DFT results

With HSE06, we obtain for the (11-20) surface plane of ordered Mg0.2Cd0.8S0.6Se0.4 [#160] (d_slab = 6.3 Å) a surface energy of 0.41 J/m². With MS2, we obtain for the (110) surface plane of ordered In0.5Ga0.5Sb [#26] (d_slab = 11.6 Å) (remark: doubtful: it includes the strain energy of another functional's geometry) a surface energy of 0.45 J/m². Calculations on the (110) surface plane of BaSr2CrF8 (barium strontium chromium fluoride) [#2] (d_slab = 10.6 Å) with r²SCAN+rVV10 yield a surface energy of 0.46 J/m². Calculations on the (101) surface plane of intermetallic PdAuAl4 [#123] (d_slab = 3.4 Å) with HSE06 (remark: doubtful: it includes the strain energy of another functional's geometry) yield a surface energy of 1.01 J/m². With HSE06, we obtain for the (110) surface plane of intermetallic TiNi2Ga [#123] (d_slab = 8.5 Å) (remark: doubtful: it includes the strain energy of another functional's geometry) a surface energy of 1.41 J/m². Calculations on the (110) surface plane of TaMn2Si (tantalum manganese silicide) [#225] (d_slab = 4.1 Å) with HISS (remark: doubtful: it includes the strain energy of another functional's geometry) yield a surface energy of 0.93 J/m². Calculations on the (11-20) surface plane of InN2SbTi4 [#187] (d_slab = 6.3 Å) with PBEsol yield a surface energy of 1.71 J/m². With PBEsol, we obtain for the (001) surface plane of MgPd2As (magnesium palladium arsenide) [#62] (d_slab = 5.6 Å) a surface energy of 1.12 J/m². With PBEsol, we obtain for the (110) surface plane of BaCaZnAs2 (barium calcium zinc arsenide) [#36] (d_slab = 12.5 Å) a surface energy of 0.90 J/m². Calculations on the (110) surface plane of intermetallic Ru2Rh2NiAl5 [#99] (d_slab = 4.2 Å) with PBEsol yield a surface energy of 2.41 J/m². Calculations on the (010) surface plane of CKNSe [#14] (d_slab = 7.5 Å) with BEEF-vdW (remark: doubtful: it includes the strain energy of another functional's geometry) yield a surface energy of 0.17 J/m². With GAM, we obtain for the (110) surface plane of intermetallic Rh4PtGa5 [#123] (d_slab = 4.1 Å) (remark: doubtful: it includes the strain energy of another functional's geometry) a surface energy of 1.50 J/m². With PET-OMat-S+D3(BJ) (machine-learned potential), we obtain for the (010) surface plane of ordered Mg0.5Zn0.5Te [#33] (d_slab = 8.9 Å) a surface energy of 0.41 J/m². With HSE06, we obtain for the (110) surface plane of intermetallic TiRh4Al5 [#123] (d_slab = 6.3 Å) (remark: doubtful: it includes the strain energy of another functional's geometry) a surface energy of 2.07 J/m². With mBEEF, we obtain for the (10-10) surface of VRu3 [P63/mmc] (14.0 Å film) (remark: doubtful: it includes the strain energy of another functional's geometry) a surface energy of 2.40 J/m². With EAM (force field), we obtain for the (11-20) surface of Co3PdNi2 [P-6m2] (7.6 Å film) a surface energy of 1.95 J/m². Calculations on the (11-20) surface of SrCaAu2Sn2 [P-3m1] (4.8 Å film) with HSE06 (remark: doubtful: it includes the strain energy of another functional's geometry) yield a surface energy of 0.77 J/m². Calculations on the (100) surface plane of famatinite-type In0.25Ga0.75N (d_slab = 11.6 Å) with PBEsol yield a surface energy of 2.16 J/m². With HSE06, we obtain for the (11-20) surface of Mg2NiO3 [P-3m1] (6.0 Å film) a surface energy of 2.22 J/m². Calculations on the (0001) surface of Cr3N2 [R-3c] (9.4 Å film) with LDA (remark: doubtful: it includes the strain energy of another functional's geometry) yield a surface energy of 2.62 J/m². With GAM, we obtain for the (11-20) surface of KPF6 [R-3] (14.6 Å film) (remark: doubtful: it includes the strain energy of another functional's geometry) a surface energy of 0.08 J/m². Calculations on the (10-10) surface plane of intermetallic RuCoNi2 [#166] (d_slab = 4.4 Å) with HSE06 (remark: doubtful: it includes the strain energy of another functional's geometry) yield a surface energy of 1.84 J/m². Calculations on the (001) surface plane of intermetallic MnNi2 [#141] (d_slab = 21.5 Å) with PBEsol yield a surface energy of 2.43 J/m². With LDA (VWN), we obtain for the (110) surface plane of intermetallic Ta2MoMn [#123] (d_slab = 11.0 Å) (remark: doubtful: it includes the strain energy of another functional's geometry) a surface energy of 3.10 J/m².